Simulation summary

substrate-free Hf0.5Zr0.5O2 film with a thickness of 8 cation layers, cut parallel to the (011) plane of the polar Pca21 crystal, polar axis c, Hf and Zr in alternate planes, at +1.5% biaxial strain, with 1 × (OH⁻ added on the positive face and H⁺ added on the negative face) per 39 Å² cell
functional: r2SCAN on r2SCAN+rVV10 geometries
remark: not checked against measurements
surface energy σ (mean of both faces, relative to the equally strained crystal and free H2O at 0 K): 1.21 J/m2
energy relative to the bulk monoclinic (P21/c) phase without strain and free H2O at 0 K: 430.2 meV per cation
ΔE_bulk of the parent crystal at the same strain vs. the strain-free m-phase (P21/c): 65.7 meV per cation

a free-standing (-111) film of 5 cation layers cut from monoclinic (P21/c) ZrO2, with 4 × (O replaced by NH) on each face per 44 Å² cell
functional: PBEsol on r2SCAN+rVV10 geometries
remark: not checked against measurements
surface energy σ (mean of both faces, relative to the crystal and free NH3 and H2O at 0 K): 2.62 J/m2
formation energy relative to bulk monoclinic P21/c and gas-phase NH3 and H2O at 0 K: 725.7 meV per cation
reaction energy relative to the bare film per O replaced by NH, with NH3 consumed and H2O released (negative if favorable): 1.065 eV